DFT results

At the DFT (r2SCAN) level, Sc(Mg) in magnesium aluminate spinel (Fd-3m) shows a net atomic charge of Sc from Bader analysis, defect charge state +1 of 2.08 e.